First-principles data

Calculations on the etch step (*Si)SiH(OH)2 + HCl(g) → *SiH + SiHCl(OH)2(g) (HCl breaking the last Si-Si back bond) on (111) surface of silicon with every outermost atom terminated by a single hydrogen atom (lateral cell size: 1.15 nm²) with r2SCAN+rVV10 yield a Si-Cl distance at the transition state (a bond that the reaction forms) of 2.78 Å, a Si-H distance at the transition state (a bond that the reaction forms) of 1.77 Å, a scissile Cl–H bond length in the transition structure of 1.77 Å, a scissile Si–Si bond length in the transition-state geometry of 2.66 Å and a lower limit for the imaginary reaction-coordinate frequency of the activated complex of 651 cm-1. Calculations on a surface Al atom (bonded to 3 O, and to C of the adsorbate; 0.7 Å above the adsorbate-free surface's top heavy atom) beside reacted SiMe3(OMe) (split into C3H9OSi (on Al and O) and CH3 (on Al)) on clean α-Al2O3(0001) surface (0.73 nm⁻² coverage) with r2SCAN+rVV10 (remark: other products may be lower) yield a shortest Al-O bond distance of 1.73 Å, a length of the longest aluminum–oxygen bond of 1.94 Å and a length of the Al-C bond to the adsorbed species of 1.97 Å.